DFT results

LAK on r2SCAN geometries gives an O atom (bonded to 2 Ga; 3.99 Å from the defect) at an O vacancy (charge 0; the missing O was bonded to 3 Ga; nearest metals Ga at 1.5 Å, Ga at 1.5 Å, Ga at 2.0 Å, Ga at 3.2 Å and Zn at 3.3 Å) in amorphous Ga-Zn oxide (Ga:Zn = 5:1) (remark: such values missed their lab check; a learned potential made the glass) an oxygen-17 quadrupolar coupling C_Q of -5.19 MHz. PBEsol gives the band of the O-H stretch of hydrogen-bonded OH bonded to Si (2 modes per cell) at the reacting site before the step Hf-O-H* + AlMe3 → Hf-O-AlMe2* + CH4 (earlier: HfCl4 binds at O-H and loses Cl as HCl, then H2O replaces the grafted group's Cl with OH, releasing HCl (three times)) on OH-terminated α-cristobalite SiO<sub>2</sub>(101) with 4.9 single Si-OH groups per nm² (cell area 1.6 nm²) (remark: not checked against measurements) a surface-normal component of the infrared intensity per cell of 540 km/mol.